Computed values

NiGaF6 (R-3) was studied in r2SCAN+U, where its elastic constant (C15) equals 0.6 GPa.